First-principles data

SmAgAs2 in Pnma by r2SCAN meta-GGA => theoretical density 7.94 g cm⁻³, formation energy with respect to competing phases 5 meV/atom, density of states at the Fermi level 0.11 per eV per atom
triclinic NbSb3O8 in P1 by HSE06 hybrid DFT => formation enthalpy -1.74 eV/atom
ZnAlAsSe in R3m, neutral Se vacancy by r²SCAN+rVV10 => change in total cell magnetization due to one vacancy 0.00 Bohr magnetons
cubic Y12Ni6Bi in Im-3, (110) facet by r2SCAN meta-GGA => H2O adsorption energy (r2SCAN) -1.03 eV, NH3 adsorption energy (r2SCAN) -0.98 eV, E_ads(H2O) − E_ads(NH3) (r2SCAN) -0.052 eV